Formula; Symmetry; Case; Functional; Formation enthalpy [eV]
WMoGeSi3; Amm2; neutral Ge vacancy, 36-atom cell, from the pure elements; PET-OMat-S (machine-learned potential); 1.46
InAlGaN3; P3m1, no. 156; Va_Ga (q = 0), 24-atom cell, from the pure elements; MACE-MPA-0+D3(BJ) (machine-learned potential); 3.74
anatase HfO2; -; Va_Hf (q = 0), 30-atom cell, Hf-rich; MACE-MPA-0 (machine-learned potential); 16.39
In2CTe; R3m, no. 160; Va_C (q = 0), 28-atom cell, from the pure elements; MACE-MPA-0 (machine-learned potential); -2.30